Calculated properties

1. MgPbBr4 (P2/m): HSE06+D3 cell parameter a 6.439 angstrom, b-axis lattice constant 4.061 angstrom, unit cell dimension c 7.361 angstrom, crystallographic density Dx 4.758 g/cm^3, average nearest-neighbor distance ⟨dNN⟩ 2.756 angstrom, angle β between the conventional lattice vectors a and c 92.38 °
2. MgCd2STe2 (Cm): r²SCAN cell parameter a 14.72 angstrom, b-axis lattice constant 4.458 angstrom, unit cell dimension c 6.247 angstrom
3. MoSi2 (Pnma), Al substituting for Si (10-fold site), 1 in 16: r²SCAN cell parameter a 6.067 angstrom, b-axis lattice constant 3.330 angstrom, unit cell dimension c 8.417 angstrom, ⟨dNN⟩ (dopant site, 10-fold coordination) 2.688 angstrom, volume change per atom 0.656 %
4. Sr2TiAlO6 (Fm-3m), Ba substituting for Sr, 1 in 8: r²SCAN cell parameter a 7.730 angstrom, ⟨dNN⟩ (dopant site, 12-fold coordination) 2.773 angstrom, volume change per atom 1.072 %
5. Ag5In3 (Cmmm), Pt_{Ag} (site 1 of 3), substitution level 1/20: r²SCAN cell parameter a 8.349 angstrom, b-axis lattice constant 8.604 angstrom, unit cell dimension c 4.263 angstrom, ⟨dNN⟩ (dopant site, 12-fold coordination) 2.944 angstrom, volume change per atom -0.603 %
6. CaZnP (C2/m): HSE06 cell parameter a 9.831 angstrom, b-axis lattice constant 4.076 angstrom, unit cell dimension c 6.536 angstrom, crystallographic density Dx 3.524 g/cm^3, average nearest-neighbor distance ⟨dNN⟩ 2.619 angstrom, angle β between the conventional lattice vectors a and c 100.9 °
7. MgHg3Se2Te2 (Pmm2): r²SCAN cell parameter a 4.506 angstrom, b-axis lattice constant 4.512 angstrom, unit cell dimension c 12.49 angstrom
8. Cu2Al3 (P-3m1), Sn_{Cu}, substitution level 1/12: r²SCAN cell parameter a 4.119 angstrom, unit cell dimension c 5.214 angstrom, ⟨dNN⟩ (dopant site, 11-fold coordination) 2.945 angstrom, volume change per atom 5.457 %
9. SiWO5 (C2/c), Ga_{Si}, substitution level 1/4: r²SCAN cell parameter a 7.542 angstrom, b-axis lattice constant 7.420 angstrom, unit cell dimension c 7.380 angstrom, ⟨dNN⟩ (dopant site, 4-fold coordination) 1.808 angstrom, volume change per atom 1.948 %
10. Hf2In5, (100) slab, thickness t ≈ 10 Å: GGA-PBEsol cell parameter a 3.034 angstrom, b-axis lattice constant 10.22 angstrom, average nearest-neighbor distance ⟨dNN⟩ 2.947 angstrom, thickness d from the bottommost to the topmost atom 9.276 angstrom
11. HfTi3Cr3N7 (R3m), Pb_{Ti} (site 1 of 3), 11.1% Pb substitution: GGA-PBEsol cell parameter a 3.034 angstrom, unit cell dimension c 50.53 angstrom, ⟨dNN⟩ (dopant site, 6-fold coordination) 2.359 angstrom, volume change per atom 3.776 %
12. Ba2Ag2Se3 (P-1), Pb_{Ag} (site 2 of 2), substitution level 1/8: r²SCAN cell parameter a 4.424 angstrom, b-axis lattice constant 8.532 angstrom, unit cell dimension c 11.56 angstrom, ⟨dNN⟩ (dopant site, 6-fold coordination) 3.099 angstrom, volume change per atom 2.784 %
13. NbMoSn4 (I4/mcm), Al_{Sn}, 12.5% Al substitution: r²SCAN cell parameter a 6.806 angstrom, unit cell dimension c 11.12 angstrom, ⟨dNN⟩ (dopant site, 13-fold coordination) 3.191 angstrom, volume change per atom -1.748 %
14. LaIrPtGa2 (Cmme): GGA-PBEsol cell parameter a 6.089 angstrom, b-axis lattice constant 6.103 angstrom, unit cell dimension c 10.11 angstrom
15. LaCuO3 (R-3c), As_{Cu}, 12.5% As substitution: r²SCAN cell parameter a 5.517 angstrom, unit cell dimension c 13.21 angstrom, ⟨dNN⟩ (dopant site, 6-fold coordination) 1.829 angstrom, volume change per atom 1.404 %
16. Hf3ZrO8 (Pm), P substituting for O (site 2 of 8), 1 in 16: r²SCAN cell parameter a 5.681 angstrom, b-axis lattice constant 3.353 angstrom, unit cell dimension c 6.603 angstrom, ⟨dNN⟩ (dopant site, 3-fold coordination) 2.507 angstrom, volume change per atom 5.243 %